[r2SCAN+rVV10] α-cristobalite SiO2(101) with 4.9 single silanols per nm², reaction Ga-O-H* + SiH(NMe2)3 → Ga-O-SiH(NMe2)2* + HNMe2 (next cycle's ligand exchange; following O-H* + GaMe3 → O-GaMe2* + CH4 and then O-GaMe2* + H2O → O-GaMe(OH)* + CH4 and then O-GaMe(OH)* + H2O → O-Ga(OH)2* + CH4; the grafted Ga is bonded to one O and one OH of the surface), 1.63 nm² cell (remark: the starting surface has a lower form; charges from the smooth valence density): net Bader charge of the reacting O at the TS = -1.30 e, net Bader charge of the reacting H at the TS = 0.56 e, net Bader charge of the reacting Si at the TS = 2.91 e, net Bader charge of the reacting N at the TS = -1.46 e